r2SCAN+rVV10 gives a surface Si atom (bonded to 4 O, and to P of the adsorbate; 1.5 Å below the adsorbate-free surface's top heavy atom) beside intact adsorbed PH3 on dried a-SiO2 slab with a free OH coverage of 1.4 nm⁻² and strained Si exposed at the surface (coverage 0.69 per nm²) (remark: one small patch, and a learned potential made the glass; the surface is metastable, as it has a lower form) a minimum Si–O bond length of 1.68 Å, a d_max(Si–O) of 1.75 Å and an interatomic distance of the Si-P bond (substrate to adsorbate) of 2.36 Å.